1. Mg/O co-substituted wurtzite Al0.75Sc0.25N (2.08% of cation sites Mg, 2.08% of anion sites O), zero stress, single Al35Sc12MgN47O SQS, lowest-energy unconstrained switching path found, 48 f.u. reversed: HSE06 on r²SCAN+rVV10 geometries (remark: not checked against measurements) switching barrier 73.1 meV per formula unit
2. HfO2 in space group Pca2₁ (No. 29), (111) film, biaxial strain ε = -2%, uniform switching, spacer layer becoming polar and polar layer becoming spacer: HSE06 on r²SCAN+rVV10 geometries (remark: not checked against measurements) switching barrier 54.7 meV per formula unit
3. vacancy-compensated Ba-doped Pca2₁ HfO2, Ba on 3.12% of cation sites and vacancies on 1.56% of O sites, (111) film, εxx = εyy = -1%, single SQS cell (Hf31BaO63), lowest unconstrained switching pathway found, 32 f.u. switched: LDA (remark: not checked against measurements) switching barrier 39.7 meV per formula unit
4. vacancy-compensated Co-doped Pca2₁ Hf0.5Zr0.5O2, Co on 3.12% of cation sites and vacancies on 1.56% of O sites, stress-free cell, one SQS of composition Zr16Hf15CoO63, uniform +P to -P reversal, polar ↔ spacer layers: LDA (remark: not checked against measurements) switching barrier 53.4 meV per formula unit, energy of the reversed state relative to the start, with the dopants left in place 20.9 meV per formula unit, spontaneous polarization (half the charge switched along c) 53.5 μC/cm²
5. wurtzite AlN with Ge on 12.5% of the cation sites and compensating vacancies on 4.17% of the cation sites, stress-free, one quasi-random Al40Ge6N48 cell, uniform polarization reversal through the layered hexagonal structure: PBEsol (remark: not checked against measurements) switching barrier 193.1 meV per formula unit, energy of the reversed state relative to the start, with the dopants left in place 9.0 meV per formula unit, spontaneous polarization (half the charge switched along c) 133.8 μC/cm²
6. Mg-substituted wurtzite ZnO (66.7% cation-site substitution), (0001) film, εxx = εyy = +2%, single SQS cell (Mg32Zn16O48), lowest unconstrained switching pathway found, 48 f.u. switched: HSE06 on r²SCAN+rVV10 geometries (remark: not checked against measurements; its saddle is one of uniform reversal) switching barrier 62.4 meV per formula unit
7. polar orthorhombic (Pca21) ZrO2 with Ce on 6.25% of the cation sites, (111) film at -3% biaxial strain, one quasi-random Zr30Ce2O64 cell, lowest unconstrained path found for polarization reversal in 32 formula units: r²SCAN+rVV10 (remark: not checked against measurements; the path passes a structure below both polar states) switching barrier 5.5 meV per formula unit
8. polar orthorhombic (Pca2_1) HfO2, Zr on 50% of cation sites, dopants filling adjacent cation planes in turn, planes normal to the polar phase's c axis, zero stress, Hf16Zr16O64 supercell, homogeneous switching with the polar and spacer layers exchanging roles: r2SCAN (remark: not checked against measurements; another path to the same state is lower) switching barrier 66.7 meV per formula unit
9. Ca/Si co-substituted wurtzite GaN with cation-site fractions of 8.33% Ca and 8.33% Si, σ = 0, Ga40Ca4Si4N48 SQS (one configuration), homogeneous P reversal, wurtzite → h-BN-like → inverted wurtzite: PBEsol (remark: not checked against measurements) switching barrier 397.4 meV per formula unit, energy of the reversed state relative to the start, with the dopants left in place 0.7 meV per formula unit, spontaneous polarization (half the charge switched along c) 132.1 μC/cm²
10. polar orthorhombic (Pca21) Hf0.5Zr0.5O2 with Gd on 6.25% of the cation sites, Si on 3.12% of the cation sites and compensating vacancies on 1.56% of the O sites, stress-free, one quasi-random Zr15Hf14Gd2SiO63 cell, uniform polarization reversal through the tetragonal structure: r2SCAN (remark: not checked against measurements) switching barrier 44.7 meV per formula unit, energy of the reversed state relative to the start, with the dopants left in place 35.2 meV per formula unit, spontaneous polarization (half the charge switched along c) 42.0 μC/cm²
11. polar o-ZrO2 co-doped on the cation sublattice with La (6.25%) and Ta (6.25%), zero stress, single Zr28La2Ta2O64 SQS, lowest-energy unconstrained switching path found, 32 f.u. reversed: r²SCAN+rVV10 (remark: not checked against measurements; its saddle is one of uniform reversal) switching barrier 23.3 meV per formula unit
12. Ge-doped, O-deficient polar orthorhombic Pca2_1 ZrO2 with Ge on 6.25% of cation sites and uncompensated vacancies on 1.56% of O sites, stress-free cell, one SQS of composition Zr30Ge2O63, uniform +P to -P reversal, polar ↔ spacer layers: PBEsol (remark: not checked against measurements) switching barrier 32.2 meV per formula unit, energy of the reversed state relative to the start, with the dopants left in place 19.5 meV per formula unit, spontaneous polarization (half the charge switched along c) 45.1 μC/cm²
13. polar orthorhombic (Pca21) ZrO2 with Ce on 12.5% of the cation sites, with the dopants filling adjacent cation planes in turn, normal to the polar phase's b axis, stress-free, Zr28Ce4O64 cell, lowest unconstrained path found for polarization reversal in 32 formula units: HSE06 on r²SCAN+rVV10 geometries (remark: not checked against measurements) switching barrier 19.2 meV per formula unit
14. vacancy-compensated Pb-doped Pca2₁ HfO2, Pb on 3.12% of cation sites and vacancies on 1.56% of O sites, stress-free cell, one SQS of composition Hf31PbO63, uniform +P to -P reversal, polar ↔ spacer layers: r2SCAN (remark: not checked against measurements; another path to the same state is lower) switching barrier 70.6 meV per formula unit
15. wurtzite Al0.75Sc0.25N with Ga on 50% of the cation sites, stress-free, one quasi-random Ga24Sc12Al12N48 cell, lowest unconstrained path found for polarization reversal in 48 formula units: PBEsol (remark: not checked against measurements) switching barrier 84.8 meV per formula unit
16. wz-AlN with Si and compensating vacancies on 18.8% and 6.25% of the cation lattice sites, respectively, σ = 0, Al36Si9N48 SQS (one configuration), homogeneous P reversal, wurtzite → h-BN-like → inverted wurtzite: r2SCAN (remark: not checked against measurements) switching barrier 241.6 meV per formula unit, energy of the reversed state relative to the start, with the dopants left in place 12.7 meV per formula unit, spontaneous polarization (half the charge switched along c) 138.7 μC/cm²